First-principles data

ZrSe2S(100) surface (space group #11), top layer Se, then S, from the bulk band edges | hybrid DFT (HSE06) | ionization energy 5.73 eV
ordered Mg0.5Hg0.5S(001) surface (space group #115), top layer half a plane of Hg, then S, from the bulk band edges | DFT (r2SCAN) | ionization energy 6.19 eV